DFT results

| compound | symmetry | theory | wavenumber of the lowest-lying optical phonon at the Brillouin zone centre (negative if imaginary) [cm⁻¹] |
|---|---|---|---|
| W₂Ta₃C₅ | R3̄m | PET-OMAD-S (machine-learned potential) | 57.23 |